Compound & Symmetry & Case & Functional & Remark & Result \\
\hline
Ge4Se3S & P-1 & Hf on Ge's site, an ordered alloy, on the 2i site with 1 S + 2 Se neighbours at a mean 2.53 Å & r2SCAN+rVV10 & this charge state isn't settled & Hf–S nearest-neighbour bond length for charge 0 2.49 angstrom; Hf off-site displacement, q = 0 0.54 angstrom \\
3R-MoS2 & R3m & Hf_Mo defect & HSE & - & Hf–S nearest-neighbour bond length for charge -1 2.49 angstrom; Hf off-site displacement, q = -1 0.02 angstrom; Hf–S nearest-neighbour bond length for charge -2 2.49 angstrom; Hf off-site displacement, q = -2 0.00 angstrom \\
H-adatom-decorated Hf_W in isolated 1L 2H-WS2 & - & - & HSE & the same atoms are lower as another defect; such sites, shapes and spins missed their lab check & d(Hf–S) to the nearest neighbour at q = 0 2.48 angstrom; net Bader charge of Hf in the 0 charge state 1.96 e; d(H–S) to the nearest neighbour at q = 0 1.35 angstrom; h_H above the outer atomic plane (q = 0) 1.25 angstrom; net Bader charge of H in the 0 charge state 0.08 e; net spin polarization N_↑ − N_↓ in the -1 charge state 0.0 μ_B \\